transition-state theory on rev-vdW-DF2//r2SCAN+rVV10 predicts that the reaction [C4H4N]* + HfCp(NMe2)3 → NMe2* + [C4H4N]Hf(C5H5)(NMe2)2* (HfCp(NMe2)3 = (cyclopentadienyl)tris(dimethylamido)hafnium) at a full inhibitor layer of pyrrole (bound by pyrrole → C4H4N* + ½ H2; 4.0 per nm²), less one molecule per cell, on clean (111) facet of Cu (1.48 nm² cell, gas at 10 Pa) (remark: not checked against measurements; from a constrained structure, not a true saddle; with estimated vibrations) has a log10 of the first-order rate constant for reaction of the adsorbed species, in s⁻¹, at 250 °C of 5.4.
transition-state theory on optB88-vdW//r2SCAN+rVV10 predicts that the reaction [C6H18NSi2]* + Ru(EtCp)2 → EtCp* + [C6H18NSi2]Ru(EtCp) (Ru(EtCp)2 = bis(ethylcyclopentadienyl)ruthenium) at a full inhibitor layer of hexamethyldisilazane (bound by SiMe3(NHSiMe3) → Si2C6H18N* + ½ H2; 1.7 per nm²) on TiN (100), bare (1.78 nm² cell, gas at 10 Pa) (remark: not checked against measurements; from a constrained structure, not a true saddle; its electronic state is in doubt; with estimated vibrations) has a log10 of the first-order rate constant for reaction of the adsorbed species, in s⁻¹, at 250 °C of -46.5.
transition-state theory on optB88-vdW//r2SCAN+rVV10 predicts that the reaction [C7H5O2]* + Ru(EtCp)2 → EtCp* + [C7H5O2]Ru(EtCp) (Ru(EtCp)2 = bis(ethylcyclopentadienyl)ruthenium) at a full inhibitor layer of benzoic acid (bound by PhCOOH + NH2* → C7H5O2* + NH3; 4.3 per nm²), less one molecule per cell, on amorphous Si3N4 with 4.3 NH2 and 4.3 NH per nm² (1.16 nm² cell, gas at 10 Pa) (remark: not checked against measurements; from a constrained structure, not a true saddle; its edge-sharing tetrahedra may be unusually reactive; one patch of a glass that a learned potential made; the slab has a lower form; with estimated vibrations) has a log10 of the first-order rate constant for reaction of the adsorbed species, in s⁻¹, at 250 °C of -52.8.
transition-state theory on HSE06-D3(BJ)//r2SCAN+rVV10 gives the reaction [C5H7O2]* + AlMe2(OiPr) → Me* + [C5H7O2]AlMe(OiPr)* (AlMe2(OiPr) = isopropoxodimethylaluminium) at a full inhibitor layer of acetylacetone (enol) (bound by Hacac + OH* → C5H7O2* + H2O; 3.6 per nm²) on OH-terminated amorphous Al₂O₃ (7.2 OH nm⁻²) (1.11 nm² cell, gas at 10 Pa) (remark: not checked against measurements; a higher saddle may lie on the way; an unconfirmed saddle; one patch of a glass that a learned potential made; the slab has a lower form; with estimated vibrations) a log10 of the first-order rate constant for reaction of the adsorbed species, in s⁻¹, at 250 °C of -10.2.
transition-state theory on rev-vdW-DF2//r2SCAN+rVV10 gives the reaction [CH3O3S]* + Ru(EtCp)2 → EtCp* + [CH3O3S]Ru(EtCp) (Ru(EtCp)2 = bis(ethylcyclopentadienyl)ruthenium) at a full inhibitor layer of methanesulfonic acid (bound by MeSO3H + OH* → CH3SO3* + H2O; 0.7 per nm²) on methylated amorphous SiO2 (a model of SiOCH), with 2.8 Si-CH3 and 1.4 OH per nm² (1.45 nm² cell, gas at 10 Pa) (remark: not checked against measurements; a higher saddle may lie on the way; from a constrained structure, not a true saddle; one patch of a glass that a learned potential made; the slab may have a lower form; with estimated vibrations) a log10 of the first-order rate constant for reaction of the adsorbed species, in s⁻¹, at 250 °C of -24.2.
transition-state theory on optB88-vdW//r2SCAN+rVV10 gives the reaction N-H* + SiMe3(NMe2) → N-SiMe3* + HNMe2 (SiMe3(NMe2) = (dimethylamino)trimethylsilane) on amorphous Si₂N₂O (1.7 NH₂/nm², 3.4 OH/nm², 3.4 NH/nm²) (1.18 nm² cell, gas at 10 Pa) (remark: r2SCAN+rVV10 missed its lab check on sticking probabilities; its edge-sharing tetrahedra may be unusually reactive; one patch of a glass that a learned potential made; the slab has a lower form; with estimated vibrations) a log10 of the first-order rate constant for reaction of the adsorbed species, in s⁻¹, at 250 °C of -0.4.
transition-state theory on rev-vdW-DF2//r2SCAN+rVV10 gives the reaction Ru(tmm)(CO)3 → Ru(tmm)(CO)2* + CO (Ru(tmm)(CO)3 = tricarbonyl(trimethylenemethane)ruthenium) at a full inhibitor layer of butylphosphonic acid (bound by BuPO3H2 + OH* → PC4H10O3* + H2O; 4.5 per nm²), less one molecule per cell, on hydroxylated m-ZrO₂(-111) with 4.5 bridging OH/nm² (1.33 nm² cell, gas at 10 Pa) (remark: not checked against measurements; a surface atom is drawn up, over an unknown barrier; from a constrained structure, not a true saddle; the reference layer relaxed to a lower form; with estimated vibrations) a log10 of the first-order rate constant for reaction of the adsorbed species, in s⁻¹, at 250 °C of -49.0.
transition-state theory on HSE06-D3(BJ)//r2SCAN+rVV10 predicts that the reaction MoOF3* + H2 → MoHF3(OH)* on a-TiO₂ (4.1 OH/nm²) bearing O-MoOF₃* from O-H* + MoOF₄ → O-MoOF₃* + HF (1.46 nm² cell, gas at 10 Pa) (remark: not checked against measurements; one patch of a glass that a learned potential made; the reference surface relaxed to a lower form; with estimated vibrations) has a log10 of the first-order rate constant for reaction of the adsorbed species, in s⁻¹, at 250 °C of -5.7.